Simulation summary

Compound  Symmetry  System  Theory  Remark  Result
AlAs  F-43m  shifted antiphase boundary on (110), after sliding sideways from the ideal structure, repeated every 30 Å  TASK on r2SCAN geometries  not checked against measurements; a shift away from the gap comes only from the repetition  theoretical band-gap shrinkage 0.198 eV; valence band edge shift with respect to the perfect crystal 0.224 eV; CBM shift relative to the perfect crystal 0.027 eV
the gas-phase ion-pair formation e⁻ + ScH(vinyl)2 → ScH(vinyl)⁺ + C2H3⁻ + e⁻  -  -  r2SCAN-D4//ωB97X-D3(BJ)  not checked against measurements  thermochemical reaction threshold ΔE(0 K) 8.95 eV